Simulation summary

With r2SCAN+U+rVV10 shifted to the HSE06 gap, we obtain for monoclinic In2Mn3Br8 (C2/m) a refractive index n (λ → ∞) of 2.03, an optical dielectric constant of 4.12, a refractive index n (λ = 589 nm) of 2.11, a double refraction at long wavelengths of 0.082, a birefringence at a wavelength of 589 nm of 0.100 and a νd of 16.
Calculations on monoclinic Ga2MgBa2P4 (C2/m) with r2SCAN shifted to the HSE06 gap yield a refractive index n (λ → ∞) of 3.08, an optical dielectric constant of 9.50, a refractive index n (λ = 589 nm) of 3.57, a double refraction at long wavelengths of 0.148, a birefringence at a wavelength of 589 nm of 0.365 and a direct absorption onset at α = 1 μm⁻¹ of 1.37 eV.
With r2SCAN shifted to the HSE06 gap, we obtain for KScSnF6 (P3) a refractive index n (λ → ∞) of 1.60, an optical dielectric constant of 2.57, a refractive index n (λ = 589 nm) of 1.62, a double refraction at long wavelengths of 0.065, a birefringence at a wavelength of 589 nm of 0.071 and a νd of 38.
Calculations on NaBi3O2(PO4)2 (P1) with r2SCAN shifted to the HSE06 gap with spin–orbit coupling yield a refractive index n (λ → ∞) of 2.00, an optical dielectric constant of 4.00, a refractive index n (λ = 589 nm) of 2.06, a double refraction at long wavelengths of 0.060, a birefringence at a wavelength of 589 nm of 0.068 and a νd of 24.
Calculations on rhombohedral ScK2CsCl6 (R3) with r2SCAN+rVV10 shifted to the HSE06 gap yield a refractive index n (λ → ∞) of 1.60, an optical dielectric constant of 2.57, a refractive index n (λ = 589 nm) of 1.62, a double refraction at long wavelengths of 0.003, a birefringence at a wavelength of 589 nm of 0.003 and a νd of 39.
With r2SCAN+rVV10 shifted to the HSE06 gap, we obtain for C12H15NO2 (P21) a refractive index n (λ → ∞) of 1.71, an optical dielectric constant of 2.94, a refractive index n (λ = 589 nm) of 1.74, a double refraction at long wavelengths of 0.215, a birefringence at a wavelength of 589 nm of 0.240 and a νd of 33.
With r2SCAN+rVV10 shifted to the HSE06 gap, we obtain for monoclinic CdAg2SiTeSe3 (Cm) a refractive index n (λ → ∞) of 2.71, an optical dielectric constant of 7.34, a refractive index n (λ = 589 nm) of 2.99, a double refraction at long wavelengths of 0.096, a birefringence at a wavelength of 589 nm of 0.245 and a direct absorption onset at α = 1 μm⁻¹ of 1.45 eV.
With r2SCAN shifted to the HSE06 gap, we obtain for Na4TaNb3N8 (R-3m) a refractive index n (λ → ∞) of 2.90, an optical dielectric constant of 8.38, a refractive index n (λ = 589 nm) of 3.42, a double refraction at long wavelengths of 0.723, a birefringence at a wavelength of 589 nm of 1.167 and a direct absorption onset at α = 1 μm⁻¹ of 2.14 eV.
Calculations on Cs2CeSm2S6 (C2/m) with r2SCAN+rVV10 shifted to the HSE06 gap yield a refractive index n (λ → ∞) of 2.16, an optical dielectric constant of 4.68, a refractive index n (λ = 589 nm) of 2.32, a double refraction at long wavelengths of 0.174, a birefringence at a wavelength of 589 nm of 0.267 and a direct absorption onset at α = 1 μm⁻¹ of 2.66 eV.
With r2SCAN+rVV10 shifted to the HSE06 gap, we obtain for CsLiYCl5 (C2/c) a refractive index n (λ → ∞) of 1.64, an optical dielectric constant of 2.70, a refractive index n (λ = 589 nm) of 1.66, a double refraction at long wavelengths of 0.023, a birefringence at a wavelength of 589 nm of 0.025 and a νd of 43.
Calculations on monoclinic RaPuP2O8 (C2/c) with r2SCAN shifted to the HSE06 gap yield a refractive index n (λ → ∞) of 1.83, an optical dielectric constant of 3.34, a refractive index n (λ = 589 nm) of 1.87, a double refraction at long wavelengths of 0.050, a birefringence at a wavelength of 589 nm of 0.060 and a νd of 27.
Calculations on cubic HgBaNaAs (F-43m) with r2SCAN+rVV10 shifted to the HSE06 gap yield a refractive index n (λ → ∞) of 4.02, an optical dielectric constant of 16.2, a refractive index n (λ = 589 nm) of 4.17, a direct absorption onset at α = 1 μm⁻¹ of 1.39 eV, a calculated onset–gap separation (E_onset − E_gap) of 0.28 eV and a direct absorption onset at α = 10 μm⁻¹ of 1.43 eV.
With r2SCAN shifted to the HSE06 gap, we obtain for ZnSnF6 (Fm-3m) a refractive index n (λ → ∞) of 1.41, an optical dielectric constant of 1.98, a refractive index n (λ = 589 nm) of 1.41, a νd of 75, a direct absorption onset at α = 1 μm⁻¹ of 6.86 eV and a calculated onset–gap separation (E_onset − E_gap) of 0.83 eV.
Calculations on zincblende beryllium polonide (F-43m) with r2SCAN shifted to the HSE06 gap yield a refractive index n (λ → ∞) of 2.86, an optical dielectric constant of 8.19, a refractive index n (λ = 589 nm) of 3.14, a direct absorption onset at α = 1 μm⁻¹ of 2.50 eV, a calculated onset–gap separation (E_onset − E_gap) of 0.26 eV and a direct absorption onset at α = 10 μm⁻¹ of 3.28 eV.
Calculations on NaH2SI (Pmma) with r2SCAN+rVV10 shifted to the HSE06 gap yield a refractive index n (λ → ∞) of 1.77, an optical dielectric constant of 3.15, a refractive index n (λ = 589 nm) of 1.82, a double refraction at long wavelengths of 0.141, a birefringence at a wavelength of 589 nm of 0.161 and a νd of 25.
Calculations on monoclinic TiRb3Br7 (Cm) with r2SCAN+rVV10 shifted to the HSE06 gap yield a refractive index n (λ → ∞) of 1.91, an optical dielectric constant of 3.66, a refractive index n (λ = 589 nm) of 2.10, a double refraction at long wavelengths of 0.052, a birefringence at a wavelength of 589 nm of 0.122 and a direct absorption onset at α = 1 μm⁻¹ of 2.62 eV.